DFT results

We ran DFT-r2SCAN on KWSbO6 (Ima2) and found that its effective mass of holes in the a direction is 2.7 m0, its hole mass along the b-axis is 2.7 m0 and its m*_h,∥c is 5.4 m0.
We ran DFT-r2SCAN on SmOF (R-3m) and found that its m_h* (ab plane) is 1.8 m0.
When FrLuPo2 (R-3m) is calculated with r²SCAN+rVV10, the m_h* (ab plane) is 0.32 m0 and the m*_h,∥c is 2.9 m0.
We ran r²SCAN+rVV10 on cesium neptunium sulfide (Cs4NpS4) (I-42m) and found that its m_h* (ab plane) is 34 m0.
We ran DFT-r2SCAN on cadmium scandium tantalum oxide (Cd2ScTaO6) (P21/c) and found that its m_h at 13° to [100] is 3.8 m0, its hole mass along the b-axis is 5.0 m0 and its effective mass of holes at 13° to the ab-plane normal is 7.4 m0.
We ran r²SCAN+U+rVV10 on rubidium bismuth cobalt chloride (RbBiCo2Cl8) (R-3) and found that its m_h* (ab plane) is 7.8 m0 and its m*_h,∥c is 39 m0.
When LiYPaS4 (Imma) is calculated with r²SCAN+rVV10, the hole mass along the b-axis is 4.5 m0.
We ran DFT-r2SCAN on Sr2Te3O8 (C2/c) and found that its hole effective mass at 14° from [10−1] is 8.5 m0 and its hole mass along the b-axis is 17 m0.
We ran r²SCAN+rVV10 on sodium thallium tin fluoride (NaTlSn2F6) (R3) and found that its m_h* (ab plane) is 2.8 m0 and its m*_h,∥c is 1.7 m0.
We ran r²SCAN+U on Na2BaMn(PO4)2 (P-3m1) and found that its m_h* (ab plane) is 4.0 m0.
When sodium lithium iron hydride (NaLi3FeH6) (R-3m) is calculated with DFT-r2SCAN, the m_h* (ab plane) is 10 m0 and the m*_h,∥c is 6.7 m0.
We ran r²SCAN+rVV10 on thallium neodymium terbium sulfide (Tl2NdTbS4) (P2/m) and found that its effective hole mass along the ab-plane normal is 0.21 m0, its hole mass along the b-axis is 0.53 m0 and its effective mass of holes in the a direction is 0.54 m0.
When hexagonal perovskite BaLa4Ti4O15 is calculated with DFT-r2SCAN, the m_h* (ab plane) is 4.2 m0 and the m*_h,∥c is 1.8 m0.
We ran DFT-r2SCAN on barium tantalum oxide (Ba2TaO5) (Pnma) and found that its hole mass along the b-axis is 1.5 m0, its effective mass of holes in the a direction is 14 m0 and its m*_h,∥c is 14 m0.
When BSe (boron monoselenide) (Fmm2) is calculated with r²SCAN+rVV10, the hole mass along the b-axis is 0.26 m0, the effective mass of holes in the a direction is 1.7 m0 and the m*_h,∥c is 2.2 m0.
When manganese platinum oxide (MnPtO4) (P21/c) is calculated with r²SCAN+U, the hole effective mass at 14° from [10−1] is 2.2 m0, the hole effective mass at 14° from [101] is 3.4 m0 and the hole mass along the b-axis is 4.5 m0.
When barium hafnium sulfide (Ba3HfS5) (I4/mcm) is calculated with r²SCAN+rVV10, the m_h* (ab plane) is 1.6 m0 and the m*_h,∥c is 0.41 m0.
We ran r²SCAN+U on FeP2O7 (C2/m) and found that its effective mass of holes in the a direction is 1.6 m0 and its hole mass along the b-axis is 1.8 m0.
We ran r²SCAN+rVV10 on MgHBr (Pbca) and found that its effective mass of holes in the a direction is 0.85 m0, its hole mass along the b-axis is 2.9 m0 and its m*_h,∥c is 3.4 m0.
When C6H6N2O4 (Pc) is calculated with r²SCAN+rVV10, the hole effective mass at 23° from [101] is 7.9 m0, the hole mass along the b-axis is 8.1 m0 and the m_h at 27° to [100] is 22 m0.
We ran r²SCAN+rVV10 on Ca2GeS4 (Fddd) and found that its effective mass of holes in the a direction is 0.60 m0, its m*_h,∥c is 1.5 m0 and its hole mass along the b-axis is 2.4 m0.
When GdY15O24 (C2) is calculated with DFT-r2SCAN, the hole mass along the b-axis is 3.7 m0, the hole effective mass m_h* at 17° from the (100) normal is 7.4 m0 and the m_h at 17° to [001] is 11 m0.
We ran DFT-r2SCAN on Rb3Tl3GeO8 (R-3m) and found that its m_h* (ab plane) is 1.6 m0 and its m*_h,∥c is 5.0 m0.
When C16H8F6O6S2 (P-1) is calculated with r²SCAN+rVV10, the effective mass of holes in the a direction is 1.1 m0.